First-principles data

According to r2SCAN, Ra2CmTaO6 (space group Fm-3m, no. 225) has a density-of-states mass of conduction electrons of 2.1 m₀, a 300 K effective density of conduction-band states N_C of 7.6e+19 cm^-3, an energy offset of the next same-spin conduction band of 0.00 eV, an energy distance to the bottom of the conduction band of opposite spin of 0.28 eV, a hole effective mass m_p* of 1.3 m₀ and a valence-band density-of-states effective mass of 4.4 m₀.
According to r2SCAN+rVV10, C17H10Br2O4S (space group P-1, no. 2) has a density-of-states mass of conduction electrons of 8.4 m₀, a 300 K effective density of conduction-band states N_C of 6.1e+20 cm^-3, an energy separation between the two lowest conduction bands of 0.01 eV, a hole effective mass m_p* of 21 m₀, a valence-band density-of-states effective mass of 14 m₀ and an effective density of states in the valence band at room temperature of 1.3e+21 cm^-3.
According to r2SCAN, CaTl2F8 (space group C2/m, no. 12) has a density-of-states mass of conduction electrons of 0.62 m₀, a 300 K effective density of conduction-band states N_C of 1.2e+19 cm^-3, an energy separation between the two lowest conduction bands of 2.36 eV, a hole effective mass m_p* of 5.9 m₀, a valence-band density-of-states effective mass of 15 m₀ and an effective density of states in the valence band at room temperature of 1.5e+21 cm^-3.
At the r2SCAN+rVV10 level, C24H18N4O6PdS2 (space group P-1, no. 2) shows a density-of-states mass of conduction electrons of 9.9 m₀, a 300 K effective density of conduction-band states N_C of 7.8e+20 cm^-3, an energy separation between the two lowest conduction bands of 0.01 eV, a hole effective mass m_p* of 11 m₀, a valence-band density-of-states effective mass of 11 m₀ and an effective density of states in the valence band at room temperature of 9.8e+20 cm^-3.